First-principles data

| Formula | Symmetry | Case | expt. | Functional | Remark | me* [m_e] |
|---|---|---|---|---|---|---|
| ordered MgS₀.₆Se₀.₄ | R3m | - | - | PBEsol | - | 0.23 |
| BaSrHfPbO₆ | Pmmm | lattice fixed to that of BaSrHfTiO₆ | - | PBEsol | doubtful | 0.35 |
| SnPtS4 | C2/m | - | - | PBE | - | 0.41 |
| ZrSi3O8 | P-4m2 | - | - | rSCAN | - | 0.73 |
| In₂GaAlO₆ | P-6m2 | - | - | PBE | - | 0.24 |
| Ga4P2AsSb | Pmm2 | -2% biaxial strain in the (100) plane | - | PBE | - | 0.05 |
| Sr2OTe | R-3m | - | - | PBE | doubtful | 0.29 |
| tetragonal TlInTe₂ | - | - | - | PBEsol | - | 0.17 |
| Al₄SiO₈ | C2/m | at 1.5 gigapascals | - | mBJ | - | 0.46 |
| ScSbSe2Te | - | sheet | - | GLLB-SC | - | 0.18 |
| 2H-WTe₂ | - | - | - | rev-vdW-DF2 | - | 0.42 |
| BaCaZr2O6 | Cmmm | - | - | r2SCAN | - | 0.54 |
| double perovskite LiSr₂ReO₆ | Fm-3m | +2% [111] uniaxial strain | - | PBEsol | - | 0.89 |
| ScAl3N4 | Cm | -1% biaxial strain in the (100) plane | - | PBE | - | 0.33 |
| ordered Cd₀.₂₅Zn₀.₇₅Se | P-43m | +1.6% biaxial strain parallel to (001) | - | GLLB-SC | - | 0.11 |
| Rb2CdSeSO6 | R-3m | - | - | PBEsol | - | 0.64 |
| 6H-SiC | P63mc | +1% uniaxial strain along [11-20] | unstrained SiC (6H, P63mc): electron mass = 0.61 m_e | PBE | doubtful: the k-points may have missed a band edge, or a crossing of bands | 0.50 |
| LiLa2RuO6 | P21/c | -1.5% biaxial strain in the (010) plane | - | vdW-DF2 | - | 1.54 |
| In₂GaAlAs₂P₂ | Pmm2 | - | - | LDA | - | 0.07 |
| tetragonal BaTiO3 | P4mm | - | electron mass = 6.5 m_e (n-type) | r2SCAN | - | 0.67 |
| Pb2TiHfO6 | Amm2 | - | - | PBEsol | doubtful | 1.00 |
| Al3P2As | Imm2 | - | - | LDA | doubtful | 0.32 |
| InB2AlP4 | Amm2 | -1% uniaxial strain along [001] | - | PBEsol | doubtful: the gap is so narrow that the bands may be inverted | 0.57 |
| Li₂TiWO₆ | P4/m | lattice fixed to that of Li₂SnWO₆ | - | AM05 | - | 0.48 |